At the MACE-MPA-0 (machine-learned potential) level, SbGaTe3 in P21/m, monoclinic (remark: doubtful: it includes the strain energy of another functional's geometry) shows an E_form of -0.22 eV atom⁻¹.